Computed values

[DFT (PBEsol)] ordered Ta1.5Nb0.5O5 in Cm, at 4 GPa: computed band gap = 1.96 eV
[DFT (PBEsol)] Al7NP6 in I-4m2: computed band gap = 1.37 eV